At the scalar-relativistic MP2 level, a neutral Tc atom interacting with a neutral Re atom in vacuum (zero of energy at infinitely separated atoms, lowest electronic state obtained) (remark: not checked against measurements) shows a two-body interaction energy at 0.35 Å separation of 10745.5 eV and a two-body interaction energy at 0.4 Å separation of 7358.4 eV.
At the scalar-relativistic r²SCAN level, a neutral Lu atom interacting with a neutral Pb atom in vacuum (zero of energy at infinitely separated atoms, lowest electronic state obtained) (remark: not checked against measurements; lacks spin-orbit coupling, which matters here) shows a two-body interaction energy at 2 Å separation of 4.649 eV, a two-body interaction energy at 2.2 Å separation of 0.857 eV, a two-body interaction energy at 2.4 Å separation of -0.944 eV and a two-body interaction energy at 2.6 Å separation of -1.712 eV.